- NaZnCl$_3$ (space group Cmc2$_1$, #36): HSE06+D3(BJ) calculated min. direct gap 5.650 eV, hole eff. mass (directional harmonic avg.) 1.422 m_0, isotropic shear modulus μ (Hill approximation) 7.02 GPa, Young's modulus E in the Hill approximation 18.79 GPa, Hill-averaged Poisson ratio 0.338
- NbB$_3$ (space group R$\bar{3}$m, #166): DFT-r2SCAN (remark: without LO-TO splitting) highest phonon wavenumber at q = 0 (without LO–TO splitting) 853 1/cm
- YAuSi (space group P-62m): DFT-PBEsol (remark: without LO-TO splitting) highest phonon wavenumber at q = 0 (without LO–TO splitting) 304 1/cm
- La$_2$NiTe (space group R$\bar{3}$m, #166): r²SCAN+rVV10 DOS within ~0.2 eV of E$_F$ 0.548 states/eV per atom, average Fermi velocity 2.740 10⁵ m/s
- Sn$_7$Ge$_3$PbSi (space group P3m1, #156), pressurized to 1.5 GPa: DFT (LDA) DOS within ~0.4 eV of E$_F$ 0.068 states/eV per atom
- TaNb3Mo4 (space group Pmmm), +1.6% uniaxial strain along [010]: DFT-PBEsol (remark: without LO-TO splitting) highest phonon wavenumber at q = 0 (without LO–TO splitting) 256 1/cm
- O6 Pd1 Pt1 Sr2 (space group P312, no. 149): rMS-RPBEl hole eff. mass (directional harmonic avg.) 2.752 m_0, excess enthalpy over a mechanical mixture of P6322 SrPdO$_3$ and P6322 SrPtO$_3$ -1.846 meV/atom
- Rb2TlRhF6 (space group Fm-3m): DFT-HSE06 calculated min. direct gap 4.439 eV
- Nb3MoRu2 (space group Cmmm): DFT-HSE06 calculated band-gap energy 0.0 eV
- ZrPdIn$_2$ (space group P4/mmm, #123): rev-vdW-DF2 Θ$_D$ (elastic) 270.0 K
- CrCoNi2 (space group P4/mmm): DFT-r2SCAN ρ$_{calc}$ 8.687 g/cm³, mean distance to the closest neighbouring atom 2.469 Å, length of lattice vector a 3.492 Å, cell parameter along the c axis 3.579 Å, average Ni-site bond length (12 nearest neighbors) 2.490 Å
- GaAlN2 (space group P3m1): DD-RSH-CAM calculated band-gap energy 4.8 eV